Calculated properties

Calculations on tetragonal Ta2MoB2 (space group P4/mbm, #127) with r²SCAN yield a reflectivity for light of wavelength 450 nm of 51 %, a reflectivity for light of wavelength 550 nm of 50 %, a reflectivity for light of wavelength 633 nm of 55 % and a reflectivity for light of wavelength 650 nm of 56 %.